Calculations on Rb₃Au₇ in Cmmm (relaxed using the r2SCAN functional, a the shortest axis and b the longest) with r²SCAN yield a mean Fermi velocity v_F of 8.17 ×10⁵ m/s.

With r2SCAN with spin–orbit coupling, we obtain for TaZn₂ in P6₃/mmc (r2SCAN-optimized geometry) a mean Fermi velocity v_F of 3.97 ×10⁵ m/s.